According to DFT (r2SCAN), W2Hf3C5 in R-3m, rhombohedral has a volume of 12 Å^3/atom. At the DFT (PBEsol) level, CoAu3In3Sn in Pmm2 (no spin) shows a volume of 19 Å^3/atom.